First-principles data

Crystal & System & Method & Remark & Result \\
\hline
fluorinated monoclinic HfO2(001), with 7.6 bridging F per nm² & recoil ejection of F from the surface, kick 25° from the outward normal at a random open azimuth to the F atom, which has 2 F-Hf bonds to the surface and is outermost, 1.06 nm² cell at 0 K, one trajectory after a recoil of 9.732 eV & r2SCAN molecular dynamics & the fragment may still share charge with the slab where its flight was stopped & kinetic energy of the fluorine atom's motion normal to the surface at 6.46 fs into the trajectory 6.87 eV; kinetic energy of the fluorine atom's motion normal to the surface at 12.52 fs into the trajectory 5.38 eV; kinetic energy of the fluorine atom's motion normal to the surface at 19.29 fs into the trajectory 4.15 eV; kinetic energy of the fluorine atom's motion normal to the surface at 28.14 fs into the trajectory 3.13 eV; kinetic energy of the fluorine atom's motion normal to the surface at 37.97 fs into the trajectory 2.45 eV; kinetic energy of the fluorine atom's motion normal to the surface at 47.07 fs into the trajectory 2.10 eV \\
fluorinated monoclinic ZrO2(001), with 7.5 bridging F per nm² & recoil ejection of F from the surface, kick along the outward normal to the F atom, which has 2 F-Zr bonds to the surface and is outermost, 1.07 nm² cell at 0 K, one trajectory after a recoil of 8.43 eV & r2SCAN molecular dynamics & the fragment may still share charge with the slab where its flight was stopped & kinetic energy of the fluorine atom's motion normal to the surface at 5.94 fs into the trajectory 7.46 eV; kinetic energy of the fluorine atom's motion normal to the surface at 12.47 fs into the trajectory 5.78 eV; kinetic energy of the fluorine atom's motion normal to the surface at 18.62 fs into the trajectory 4.56 eV; kinetic energy of the fluorine atom's motion normal to the surface at 27.01 fs into the trajectory 3.47 eV; kinetic energy of the fluorine atom's motion normal to the surface at 36.57 fs into the trajectory 2.72 eV; kinetic energy of the fluorine atom's motion normal to the surface at 45.35 fs into the trajectory 2.35 eV \\